| Crystal | System | Method | Remark | Core-level Hf 4f7/2 binding energy (from the vacuum level of the adsorbate-free surface, calibrated to one measured line) [eV] |
|---|---|---|---|---|
| surface-hydroxylated m-HfO$_{2}$($\bar{1}$11) (2.3 OH_t and 2.3 OH_br per nm²) | Hf atom (in C9H17HfN2; bonded to 2 N and 5 C, and to 2 O of the surface) of the adsorbed product of the step O-H* + HfCp(NMe2)3 → O-Hf(C5H5)(NMe2)2* + HNMe2, adsorbed at a surface density of 0.76 × 10¹⁴ per cm² | r2SCAN ΔSCF on r2SCAN+rVV10 geometries | its lab check passed, but had no case like this; its calibration, in a metal, may not carry over; the product may have lower forms; less sure for a transition metal in a compound | 21.05 |